tetragonal CuGa$_{5}$ [I4/mcm] by r2SCAN meta-GGA -> number of electrons in occupied 3d states per Cu atom 9.6, copper 3d band centre (filled states only, Fermi level at zero) -4.19 eV, number of electrons in occupied 4s states per Ga atom 1.2, gallium 4s band centre (filled states only, Fermi level at zero) -6.04 eV, number of electrons in occupied 4p states per Ga atom 2.0, gallium 4p band centre (filled states only, Fermi level at zero) -4.45 eV
monoclinic Tl$_{2}$Y$_{4}$Cu$_{4}$S$_{9}$ [C2/m] by r2SCAN meta-GGA -> number of electrons in occupied 3p states per S atom 4.8, occupied S 3p band centre relative to the VBM -3.36 eV
triclinic Na$_{3}$Fe(NH$_{3}$)(CN)$_{5}$·7H$_{2}$O [P$\bar{1}$] by r2SCAN+rVV10 -> number of electrons in occupied 3d states per Fe atom 6.8, occupied Fe 3d band centre relative to the VBM -1.19 eV, number of electrons in occupied 2p states per C atom 2.5, occupied C 2p band centre relative to the VBM -3.90 eV, number of electrons in occupied 2p states per O atom 5.0, occupied O 2p band centre relative to the VBM -4.75 eV
monoclinic La$_{8}$Ga$_{2}$Bi [C2/m] by r2SCAN meta-GGA -> number of electrons in occupied 5d states per La atom 2.3, lanthanum 5d band centre (filled states only, Fermi level at zero) -1.28 eV, number of electrons in occupied 4f states per La atom 0.1, lanthanum 4f band centre (filled states only, Fermi level at zero) -0.86 eV, number of electrons in occupied 4s states per Ga atom 1.2, gallium 4s band centre (filled states only, Fermi level at zero) -5.89 eV
tetragonal La$_{2}$MnPt$_{3}$Si$_{4}$ [P$\bar{4}$m2] by r2SCAN meta-GGA -> number of electrons in occupied 5d states per Pt atom 8.9, platinum 5d band centre (filled states only, Fermi level at zero) -4.30 eV, number of electrons in occupied 3p states per Si atom 2.9, silicon 3p band centre (filled states only, Fermi level at zero) -3.62 eV
cubic Y$_{4}$Sb$_{3}$Te [Pm$\bar{3}$m] by r2SCAN+rVV10 -> number of electrons in occupied 4d states per Y atom 2.0, yttrium 4d band centre (filled states only, Fermi level at zero) -3.19 eV, number of electrons in occupied 5s states per Sb atom 1.5, antimony 5s band centre (filled states only, Fermi level at zero) -9.68 eV, number of electrons in occupied 5p states per Sb atom 3.9, antimony 5p band centre (filled states only, Fermi level at zero) -2.79 eV
monoclinic Ti(SO$_{3}$)$_{2}$ [P2$_{1}$/c] by r2SCAN+U -> number of electrons in occupied 3d states per Ti atom 1.9, occupied Ti 3d band centre relative to the VBM -4.40 eV, number of electrons in occupied 3p states per S atom 2.0, occupied S 3p band centre relative to the VBM -5.36 eV, number of electrons in occupied 2p states per O atom 4.8, occupied O 2p band centre relative to the VBM -3.79 eV
WNi4Pt3 [C2/m] by r2SCAN meta-GGA -> number of electrons in occupied 5d states per W atom 4.9, tungsten 5d band centre (filled states only, Fermi level at zero) -3.72 eV, number of electrons in occupied 3d states per Ni atom 8.8, nickel 3d band centre (filled states only, Fermi level at zero) -1.93 eV, number of electrons in occupied 5d states per Pt atom 9.0, platinum 5d band centre (filled states only, Fermi level at zero) -3.93 eV
Sc3Ni6Ge2 [Im-3m] by r2SCAN meta-GGA -> number of electrons in occupied 4p states per Ge atom 3.3, germanium 4p band centre (filled states only, Fermi level at zero) -4.04 eV
rhombohedral SrLaON [R3m] by r2SCAN meta-GGA -> number of electrons in occupied 5d states per La atom 1.6, occupied La 5d band centre relative to the VBM -1.56 eV, number of electrons in occupied 4f states per La atom 0.2, occupied La 4f band centre relative to the VBM -0.85 eV, number of electrons in occupied 2p states per O atom 5.1, occupied O 2p band centre relative to the VBM -2.36 eV
tetragonal Sc$_{2}$MgCoC [P4/mmm] by r2SCAN meta-GGA -> number of electrons in occupied 3d states per Sc atom 2.0, scandium 3d band centre (filled states only, Fermi level at zero) -1.93 eV, number of electrons in occupied 3d states per Co atom 7.7, cobalt 3d band centre (filled states only, Fermi level at zero) -2.61 eV, number of electrons in occupied 2p states per C atom 3.5, carbon 2p band centre (filled states only, Fermi level at zero) -3.90 eV
monoclinic CsGeI$_{2}$Br [Cm] by r2SCAN+rVV10 -> number of electrons in occupied 5p states per Cs atom 6.0, occupied Cs 5p band centre relative to the VBM -8.79 eV, number of electrons in occupied 4s states per Ge atom 1.9, occupied Ge 4s band centre relative to the VBM -7.37 eV, number of electrons in occupied 4p states per Ge atom 1.9, number of electrons in occupied 5p states per I atom 5.3
monoclinic KNp$_{2}$S$_{4}$ [P2/m] by r2SCAN+rVV10 -> number of electrons in occupied 3p states per K atom 6.0, potassium 3p band centre (filled states only, Fermi level at zero) -14.29 eV, number of electrons in occupied 6d states per Np atom 2.1, number of electrons in occupied 5f states per Np atom 4.0, neptunium 5f band centre (filled states only, Fermi level at zero) -1.18 eV, number of electrons in occupied 3p states per S atom 4.6
rhombohedral FeCo$_{3}$Sb$_{12}$ [R$\bar{3}$] by r2SCAN meta-GGA -> number of electrons in occupied 3d states per Fe atom 7.0, iron 3d band centre (filled states only, Fermi level at zero) -1.89 eV, number of electrons in occupied 3d states per Co atom 8.0, cobalt 3d band centre (filled states only, Fermi level at zero) -1.72 eV, number of electrons in occupied 5s states per Sb atom 1.7, antimony 5s band centre (filled states only, Fermi level at zero) -9.29 eV
triclinic Ni$_{3}$Pt$_{7}$ [P$\bar{1}$] by r2SCAN meta-GGA -> number of electrons in occupied 3d states per Ni atom 8.7, nickel 3d band centre (filled states only, Fermi level at zero) -2.22 eV, number of electrons in occupied 5d states per Pt atom 9.0, platinum 5d band centre (filled states only, Fermi level at zero) -3.54 eV
orthorhombic V$_{12}$Pt$_{3}$Al [Pmmm] by r2SCAN meta-GGA -> number of electrons in occupied 3d states per V atom 4.0, vanadium 3d band centre (filled states only, Fermi level at zero) -1.77 eV, number of electrons in occupied 5d states per Pt atom 8.7, platinum 5d band centre (filled states only, Fermi level at zero) -4.96 eV, number of electrons in occupied 3p states per Al atom 2.6, aluminum 3p band centre (filled states only, Fermi level at zero) -2.89 eV